{"compound": "gas-phase ligand exchange Si(CH3)3(N(CH3)2) + BH3 → SiH(CH3)3 + BH2N(CH3)2", "method": "ωB97M-V//ωB97X-D3(BJ)", "remark": "not checked against measurements", "reaction enthalpy ΔH_r (298 K) [kJ/mol]": -109.8, "free enthalpy of reaction Δ_rG at 100 °C and 1 bar [kJ/mol]": -110.7, "free enthalpy of reaction Δ_rG at 200 °C and 1 bar [kJ/mol]": -111.3, "free enthalpy of reaction Δ_rG at 300 °C and 1 bar [kJ/mol]": -111.9, "free enthalpy of reaction Δ_rG at 400 °C and 1 bar [kJ/mol]": -112.5}
{"compound": "Ru(0001) surface, no adsorbates or surface termination groups", "system": "reaction BH3 → BH2* + H* (dissociative adsorption), lateral cell area of 1.01 nm²", "method": "r2SCAN+rVV10", "TS bond length of the B–H bond that is cleaved [Å]": 2.14, "lower bound on the magnitude of the imaginary frequency at the transition state [cm⁻¹]": 348}
{"compound": "isolated system of one neutral iridium atom and one neutral thallium atom", "system": "lowest electronic state found, relative to the separated-atom limit", "method": "scalar-relativistic LDA", "remark": "not checked against measurements", "pair interaction energy at an interatomic distance of 1 Å [eV]": 356.2, "pair interaction energy at an interatomic distance of 1.1 Å [eV]": 226.3}
{"compound": "α-cristobalite SiO2(101) with 4.9 single silanols per nm²", "system": "Al atom (in C2H6AlO; bonded to O and C, and to 2 O of the surface) of the adsorbed product of the step O-AlEt2* + H2O → O-AlEt(OH)* + C2H6 (earlier: AlEt3 monomer binds at O-H and loses Et as C2H6), coverage 0.61 per nm²", "method": "r2SCAN on r2SCAN+rVV10 geometries", "remark": "the product may have lower forms", "Bader effective charge of aluminum in the ground state [e]": 2.42, "Bader charge of Al with the core hole (hole charge included) [e]": 2.73, "adsorbate's uptake of Bader electrons in response to core ionisation (overstates the charge transfer)": 0.24}
{"compound": "clean α-Al2O3(0001)", "system": "surface O atom (bonded to 3 Al, and to Ti of the adsorbate; 0.1 Å below the adsorbate-free surface's top heavy atom; O-Al 1.82 to 2.07 Å, O-adsorbate Ti 1.96 Å; one of 2 alike) beside intact adsorbed TiCl4, areal coverage of 0.73 per square nanometer", "method": "r2SCAN ΔSCF on r2SCAN+rVV10 geometries", "remark": "its lab check passed, but had no case like this; partly dissociated, with a bond stretched by over 18%", "E_B(O 1s) (adsorbate-free surface E_vac = 0, calibrated to one experimental line) [eV]": 536.40, "ΔE_B(O 1s) relative to the substrate line [eV]": 1.06, "initial-state contribution to the substrate-referenced oxygen 1s binding-energy shift [eV]": 1.42, "final-state (screening) contribution to the O 1s binding energy shift from the substrate line [eV]": -0.36}
{"compound": "Ni2Si", "space_group": "Pnma", "system": "0.2 at.% excess Si", "method": "r2SCAN + dilute-defect thermodynamics", "remark": "this method missed its lab check on diffusion in compounds; a lower path may exist", "effective activation energy of Si vacancy diffusion along the c axis at 300 °C (formation + migration) [eV]": 5.12, "E_a = E_f + E_m for diffusion along [001] mediated by Ni antisite-vacancy pairs at 300 °C, effective value [eV]": 8.52, "effective activation energy for divacancy-mediated diffusion along the c axis at 300 °C (formation + migration) [eV]": 3.68}
{"compound": "V_O near the m-HfO2(001)/a-SiO2 interface", "system": "0.7 Å from interface 1 on the m-HfO2 side, 2-fold Hf-coordinated site", "method": "TASK", "remark": "one site in one model; the same calculation in HSE06 missed its lab check", "effective correlation energy U_eff at charge state +1 [eV]": 0.65}
{"compound": "B1 magnesium oxide", "system": "Br_{O} defect", "method": "r²SCAN", "net atomic charge of Br from Bader analysis, defect charge state +1 [e]": -0.92}
{"compound": "HfZrO4", "space_group": "Pc", "system": "Ga on Hf's site, polar orthorhombic phase, Hf and Zr in alternate (001) planes, charge +1, spin 1, about C1 symmetry, nucleus: Zr with 7 O at 2.02 to 2.35 Å, 2.35 Å from the atom with the most spin", "method": "DD-PBE0 on HSE06 geometries", "remark": "a lower, rearranged state exists; the isotropic part lacks core polarization", "b(⁹¹Zr) (axial hf coupling, A∥ = a + 2b) [MHz]": 0.21}
{"compound": "amorphous InGaZnO4 (cooled at 3 K/ps)", "system": "O vacancy (charge +1; the missing O was bonded to 1 In, 1 Ga and 1 Zn; nearest metals Ga at 1.6 Å, Zn at 1.8 Å, In at 2.0 Å, Zn at 3.4 Å and In at 3.4 Å)", "method": "LAK on r2SCAN geometries", "remark": "not checked against measurements; a learned potential made the glass; this form is never the stable one in HSE06", "RMS field spread σ_B of the whole In, Ga and H EPR hyperfine pattern about its center of gravity [mT]": 243.3, "standard deviation of the full EPR spectrum due to In, Ga and H hyperfine splittings excluding the largest-contributing nucleus [mT]": 28.9, "spin PR (fraction of the ~170-atom supercell)": 0.054}
{"compound": "the gas-phase reaction [ZnMe(OAc)]2 → 2 ZnMe(OAc)", "method": "a collision-limit estimate on PBE0-D3(BJ)", "remark": "not checked against measurements", "maximum possible log10 k∞ at 200 °C, k∞ in s⁻¹": 9.1, "maximum possible log10 k∞ at 300 °C, k∞ in s⁻¹": 10.8, "maximum possible log10 k∞ at 400 °C, k∞ in s⁻¹": 12.0}
{"compound": "F in place of one Cu atom 2.1 Å below the Cu(111) surface", "method": "r2SCAN+rVV10 on rescaled rev-vdW-DF2 geometries", "remark": "the same calculation in rev-vdW-DF2 missed its lab check on pure metals", "F-for-Cu substitutional energy with μ(F) = E(HF, gas) − ½E(H2, gas) and μ(Cu) = E(solid Cu) per atom [eV]": 1.72, "energy of segregation from the corresponding site 4.1 Å deep to this site (negative if favorable) [eV]": -0.13}
{"compound": "hydrogenated amorphous silicon carbonitride (a-SiCN:H, 39 at.% H, Si36N22C28H54 cell)", "system": "reaction Si-C + H2O → Si-OH + H-C of one molecule with one Si-C bond, attack on Si bonded to 1 N and 3 C, cleaving one typical 1.9 Å bond to C that carries 1 H and 3 Si, at 104°, 110° and 121° to that bond", "method": "r2SCAN+rVV10", "remark": "this method missed its lab check on reaction energies; the glass is a bond-switching model", "Gibbs free energy of reaction at 25 °C with each gas at 1 bar [eV]": 1.58, "Gibbs free energy of reaction at 400 °C with each gas at 1 bar [eV]": 2.19, "Gibbs free energy of reaction at 900 °C with each gas at 1 bar [eV]": 2.97}
{"compound": "zinc blende SiGe", "system": "Si_{i} defect, an ordered alloy, charge +1, spin 1/2, about C1 symmetry, nucleus: Si with 1 Si at 2.34 Å and 3 Ge at 2.40 to 2.41 Å, 3.39 Å from the atom with the most spin", "method": "r2SCAN on HSE06 geometries", "remark": "this charge is never the stable one; sensitive to the k-mesh; the isotropic part lacks core polarization", "isotropic part of the ²⁹Si hyperfine tensor [MHz]": -31.4, "²⁹Si anisotropic hyperfine parameter b (with A∥ = a + 2b) [MHz]": -1.50}
{"compound": "3C-silicon carbide", "system": "Ta_{C} defect, charge state +1, off-center Ta, free-carrier scattering neglected, defect concentration 1×10²⁰ cm⁻³", "method": "PBEsol (partly with r2SCAN force constants) + T-matrix and Boltzmann transport", "remark": "the same calculation in r2SCAN missed its lab check on dopants that give free carriers; the defect's scattering is probably a little low; may not be converged in the phonon mesh; from a small supercell, whose images affect the defect strongly", "300 K lattice thermal conductivity with phonon MFPs boundary-limited to 20 nm [W/m-K]": 24.8, "300 K lattice thermal conductivity with phonon MFPs boundary-limited to 100 nm [W/m-K]": 45.7, "300 K lattice thermal conductivity with phonon MFPs boundary-limited to 1000 nm [W/m-K]": 63.4}
{"compound": "a-In–Ga–Zn–O with cation ratio In:Ga:Zn = 1:3:2", "system": "Ga atom (neighbours O at 1.81, 1.87, 1.88 and 1.88 Å; nearest metal Zn at 2.89 Å; 3.08 Å from the defect) at interstitial H (charge 0; as H on metal; nearest metals Zn at 1.9 Å, In at 2.2 Å, Ga at 2.2 Å, Ga at 3.1 Å and Ga at 3.3 Å)", "method": "r²SCAN", "remark": "a learned potential made the glass; the structure isn't a minimum in HSE06; this method's Ga and In couplings were 30 to 70% too small in two measured radicals; the isotropic part lacks core polarization; this form is never the stable one in HSE06", "⁶⁹Ga isotropic HFC constant [MHz]": -24.9, "⁶⁹Ga principal hyperfine coupling (smallest in magnitude) [MHz]": -24.0, "⁶⁹Ga HFC tensor principal value of intermediate magnitude [MHz]": -24.5, "gallium-69 principal hyperfine parameter A of largest magnitude [MHz]": -26.2}